| formula | space group | case | theory | remark | result |
|---|---|---|---|---|---|
| LaSb5O12 | R-3m | Sm substituting for La, 1 in 4 | HSE06 | doubtful | calculated width of the largest electronic gap close to EF 2.999 eV |
| HgAl2SeTe3 | P1 | - | AM05 | - | calculated width of the largest electronic gap close to EF 1.171 eV; calculated highest occupied to lowest unoccupied eigenvalue gap 1.171 eV |